DFT results

Se₂TeZn₃ (P3m1, No. 156) by DFT-r2SCAN → formation energy from the elements -0.7 eV/atom
BaBeO₄Sn (Cm, No. 8) by SevenNet-0+D3(BJ) (machine-learned potential) → formation energy from the elements -2.3 eV/atom